Calculated properties

Within HSE06-D3(BJ)//r²SCAN+rVV10, the reaction O-H* + Ta(NMe2)5 → O-Ta(NMe2)4* + HNMe2 (Ta(NMe2)5 = pentakis(dimethylamido)tantalum) at a full inhibitor layer of bis(dimethylamino)dimethylsilane (bound by SiMe2(NMe2)2 + H* → SiC4H12N* + C2H7N; 2.1 per nm²) on amorphous SiO2 with 4.1×10¹⁴ OH/cm² (cell footprint 1.45 nm²) (remark: not checked against measurements; one patch of a glass that a learned potential made; the slab has a lower form) is found to have an energy change of reaction from isolated reactants to adsorbed products of 0.32 eV and an energy of the separated products relative to the separated reactants of 0.75 eV.

the elementary step SiCl3N(C(CH3)(NCH3))(CH3)* → SiCl3* + Me-amd* on the silicon-terminated (111) surface of CoSi2 (Me-amd: N,N'-dimethylacetamidinate) was studied in optB88-vdW//rev-vdW-DF2 (remark: not checked against measurements; a lower, chelated state may have been missed), where its ΔrE for separately adsorbed species equals -1.17 eV.

Within HSE06-D3(BJ)//r²SCAN+rVV10, the etch step (*Ge)2SiF2 → the surface without it + SiF2(g) (SiF2 leaving; once the site has reacted with 1 F2; Ge in place of two of the site's Si neighbours) on mono-F-terminated Si(100)-(2×1) (one F bonded to each dimer atom) (simulation cell with a 1.18 nm² cross-section parallel to the surface) (remark: not checked against measurements) is found to have a surface reaction energy before product desorption of 2.41 eV.

Within optB88-vdW//r²SCAN+rVV10, the reaction AlEt3 → AlEt2* + Et* (AlEt3 = triethylaluminium) on bare tungsten(110) (cell footprint 1.13 nm²) (remark: not checked against measurements) is found to have an energy change of reaction from isolated reactants to adsorbed products of -2.59 eV.

Within rev-vdW-DF2, the reaction SiI3CH3* → SiI2CH3* + I* on Si-terminated ZrSi2(021) (axes c < a < b) (remark: not checked against measurements) is found to have a ΔrE for separately adsorbed species of -1.77 eV.

The reaction N-H* + HfCl4 → N-HfCl3* + HCl at a full inhibitor layer of 1,2-ethanedithiol (bound by ethanedithiol + NH2* → C2H5S2* + NH3; 3.4 per nm²) on a-Si3N4 with 4.3 NH2/nm² and 4.3 NH/nm² (cell footprint 1.16 nm²) was studied in rev-vdW-DF2//r²SCAN+rVV10 (remark: not checked against measurements; its edge-sharing tetrahedra may be unusually reactive; one patch of a glass that a learned potential made; the reference layer relaxed to a lower form; the slab has a lower form), where its energy of the separated products relative to the separated reactants equals 0.42 eV.

the reaction SiH4* + Cl* → SiH3* + HCl* on Si-terminated NbSi2(10-12) was studied in RPBE//rev-vdW-DF2 (remark: not checked against measurements), where its ΔrE for separately adsorbed species equals 0.85 eV.

Within optB88-vdW//rev-vdW-DF2, the H-transfer step from adsorbed HCOO to the Mo(321) surface, HCOO* → CO2* + H* (remark: not checked against measurements) is found to have a ΔrE for separately adsorbed species of -0.34 eV.

H elimination from cyclo[CH2CH2CH2CH2CH2CH2CH2CH]* to give cyclo[CH2CH2CH2CH2CH2CH2CHCH]* + H* on the Si-terminated (011) face of IrSi (b < a < c) was studied in optB88-vdW//rev-vdW-DF2 (remark: not checked against measurements), where its ΔrE for separately adsorbed species equals 0.42 eV.

the reaction CO* → C* + O* on Si-terminated C54-TiSi2(111) precovered with 13.2 Si per nm² (1.36 nm² cell) was studied in optB88-vdW//rev-vdW-DF2 (remark: not checked against measurements; the surface itself rearranges; the search may have missed a lower arrangement of the layer), where its ΔrE for separately adsorbed species equals -1.41 eV.

Within optB88-vdW//rev-vdW-DF2, the reaction Ir(MeCp)(chd)* + O* → Ir(chd)* + cyclo[C(CH3)(O)CHCHCHCH]* on Ir(111) (chd: 1,3-cyclohexadiene) (remark: this method puts whole depositions too far uphill) is found to have a ΔrE for separately adsorbed species of -2.43 eV.

The reaction [C4H9O3P]H* + MoF6 → [C4H9O3P]MoF5* + HF at a full inhibitor layer of butylphosphonic acid (bound by BuPO3H2 → PC4H10O3* + ½ H2; 5.6 per nm²), less one molecule per cell, on TiN(100) (clean surface) (cell footprint 1.78 nm²) was studied in r²SCAN+rVV10 (remark: not checked against measurements; other bonds change too), where its energy of the separated products relative to the separated reactants equals -2.35 eV.

The reaction OH* + nPrCOOH → C4H7O2* + H2O (nPrCOOH = butanoic acid) on amorphous Al2O3 with 7.2 OH per nm² (1.11 nm² cell) was studied in ωB97M-V//r²SCAN+rVV10 (remark: not checked against measurements; one patch of a glass that a learned potential made; other bonds change too; the slab has a lower form), where its energy of the separated products relative to the separated reactants equals -0.82 eV and its desorption energy of the gaseous by-product equals 0.25 eV.

the H-transfer step from adsorbed CH2CNHC to the Ru(0001) surface, CH2CNHC* → CH2CNC* + H* was studied in r²SCAN+rVV10//rev-vdW-DF2 (remark: not checked against measurements), where its ΔrE for separately adsorbed species equals 0.01 eV.

The reaction SiCl3* + H* → SiCl2* + HCl(g) (elimination from an adsorbed fragment; the group's Cl leaves with the other site's H, and its Si atom bonds to that site) at the two atoms of one dimer (Ge-SiCl3 and Ge-H) on Si(001)-(2×1) with all other surface sites capped by H (cell cross-section 2.36 nm² parallel to the surface) was studied in HSE06-D3(BJ)//r²SCAN+rVV10 (remark: not checked against measurements), where its reaction energy ΔEr to the isolated products equals 2.19 eV, its ΔE_rxn (adsorbed products, before desorption) equals 1.91 eV and its desorption energy of the gaseous product equals 0.28 eV.

the reaction AlH(CH3)2* → AlH(CH3)* + CH3* on Al-terminated Al3Ti(110) was studied in RPBE//rev-vdW-DF2 (remark: this method puts whole depositions too far uphill), where its ΔrE for separately adsorbed species equals -0.09 eV.

Within r²SCAN+rVV10//rev-vdW-DF2, the surface reaction AlH3(ads) + RhCl3(ads) → AlH3Cl(ads) + RhCl2(ads) on Rh(111) (remark: this method puts whole depositions too far uphill; the slab's lower magnetic state isn't used) is found to have a ΔrE for separately adsorbed species of -1.04 eV.

the decomposition CH3C(O)CHC(CH2)O* → CH3C(O)CHCCH2* + O* over Si-terminated PtSi(011), indexed with b < a < c was studied in RPBE//rev-vdW-DF2 (remark: not checked against measurements; the surface itself rearranges), where its ΔrE for separately adsorbed species equals -0.22 eV.

The reaction Cl* + H* → HCl(g) (recombinative desorption) at an atom of a step's edge and a top atom bonded to it (Si-Cl and C-H) on otherwise H-terminated 4H-SiC(000-1) with bilayer steps (cell cross-section 2.62 nm² parallel to the surface) was studied in rev-vdW-DF2//r²SCAN+rVV10 (remark: not checked against measurements), where its reaction energy ΔEr to the isolated products equals 3.74 eV, its ΔE_rxn (adsorbed products, before desorption) equals 3.42 eV and its desorption energy of the gaseous product equals 0.32 eV.

Within rev-vdW-DF2, CHCHCHCHCHCHCC* dissociation into CHCHCHCC* and CHCHCH* on Cu(111) (remark: not checked against measurements) is found to have a ΔrE for separately adsorbed species of 1.23 eV.

SiH2N(CH3)2* → SiHN(CH3)2* + H* on Co/Si-terminated CoSi(100) was studied in r²SCAN+rVV10//rev-vdW-DF2 (remark: not checked against measurements; the slab's lower magnetic state isn't used), where its ΔrE for separately adsorbed species equals 0.36 eV.

MoO(NH2)Cl3* + H* → MoO(NH2)Cl2* + HCl* on the Mo/N-terminated β-Mo2N(001) surface was studied in optB88-vdW//rev-vdW-DF2 (remark: this method puts whole depositions too far uphill), where its ΔrE for separately adsorbed species equals 1.12 eV.

Within HSE06-D3(BJ)//r²SCAN+rVV10, the reaction [C6H6N]* + MoCl5 → Cl* + [C6H6N]MoCl4 at a full inhibitor layer of aniline (bound by aniline + OH* → C6H6N* + H2O; 2.7 per nm²) on amorphous TiO2 with 4.1×10¹⁴ OH/cm² (cell footprint 1.46 nm²) (remark: not checked against measurements; in the adsorbed product the ligand only bridges to the surface; one patch of a glass that a learned potential made) is found to have an energy change of reaction from isolated reactants to adsorbed products of -1.71 eV.

The reaction Ru(tmm)(CO)3 → Ru(tmm)(CO)2* + CO (Ru(tmm)(CO)3 = tricarbonyl(trimethylenemethane)ruthenium) at a full inhibitor layer of (dimethylamino)trimethylsilane (bound by SiMe3(NMe2) + H* → SiC3H9* + C2H7N; 3.0 per nm²), less one molecule per cell, on hydroxylated m-ZrO2(-111) with 4.5 × 10¹⁴ bridging OH/cm² (cell footprint 1.33 nm²) was studied in HSE06-D3(BJ)//r²SCAN+rVV10 (remark: not checked against measurements), where its energy change of reaction from isolated reactants to adsorbed products equals 0.63 eV and its energy of the separated products relative to the separated reactants equals 0.63 eV.